Computed values

PBEsol, harmonic gives rhombohedral Ba3SbN in R3m (element: Ba) a frequency of the lowest optical phonon at the zone's centre by PBEsol (negative if imaginary) of 27 cm⁻¹, a highest phonon at Γ without the LO shift by PBEsol of 231 cm⁻¹, a lowest phonon among the waves that double the cell (negative if imaginary) by PBEsol of -5 cm⁻¹ and a top of the phonon spectrum by PBEsol of 390 cm⁻¹.
rev-vdW-DF2 gives orthorhombic AuICl2 in C222_1 a magnetic moment of 0.00 μB/atom.
DFT (PBE) predicts that tetragonal Lu-Zn-In compound LuZn2In2 in I4/mmm has a formation energy of -0.16 eV/atom.
r2SCAN meta-GGA gives trigonal lithium lead antimonide (LiPbSb2) in P-3m1 a formation energy of -0.13 eV/atom.
r²SCAN, of the electrons alone, at long wavelengths gives cubic rubidium thallium gallium fluoride (RbTl2GaF6) in Fm-3m a refractive index of 1.640 and a birefringence of 0.000.
r²SCAN+rVV10 gives Li2RhH3 in I4/mmm a magnetic moment of 0.00 μB/atom.
r2SCAN meta-GGA predicts that orthorhombic Nb-Pd compound Nb2Pd in Fmmm has a density of 9.64 g/cm³, a cohesive energy of 5.90 eV/atom and a states at Fermi level of 0.661 per eV per atom.
HSE06 hybrid DFT predicts that cubic Cs2CaGeF6 in Fm-3m has a static dielectric constant of 20.8.
r2SCAN meta-GGA gives tetragonal Li-Ga-Al compound LiGa2Al2 in I4/mmm an energy above competing phases of 17 meV/atom and a states at Fermi level of 0.17 per eV per atom.
r²SCAN+rVV10 predicts that hexagonal disodium diselenide in P6_3/mmc has a density of 3.45 g/cm³ and an energy above competing phases of -24 meV/atom. In the lab, it shows a density of 3.35 g/cm³ (Li2O2 type).
r²SCAN+rVV10 predicts that α-boric oxide in P3_121 (remark: without LO-TO splitting) has a highest zone-center phonon of 1471 cm-1.
r²SCAN+rVV10 predicts that orthorhombic Tl3OBr in Pnma (no spin) has a calculated least direct gap of 1.19 eV.